First-principles data

We ran r2SCAN+D3(BJ)-ATM on the (110) surface of WIr5Al4 (space group P4/mmm) (6.2 Å film) and found that its density of states within about 0.2 eV of the Fermi level is 0.587 states/eV per atom.
We ran r²SCAN on a neutral Sc vacancy (site 2 of 3) in Sc5AlN6 (space group Cmmm) (24-atom cell) and found that its mean outward shift of the defect site's first shell of neighbours is 0.113 Å and its largest shift of a host atom is 0.243 Å.